Compound & Case & Method & Remark & NQCC C_Q for ²H [MHz] & η$_Q$ \\
\hline
low-density a-InGaZnO$_4$ (ρ = 5.24 g/cm³) & H atom (of a hydroxyl; nearest O at 0.972 and 2.24 Å; its O has Ga at 1.88 Å (which has 4 O), Zn at 2.17 Å (4 O)) at interstitial H (charge +1; as a hydroxyl; nearest metals Ga at 2.4 Å, Zn at 2.7 Å, Zn at 2.9 Å, Zn at 2.9 Å and Ga at 3.1 Å) & HSE06 on r2SCAN geometries & such values missed their lab check, which had only other elements; a learned potential made the glass & 0.281 & 0.07 \\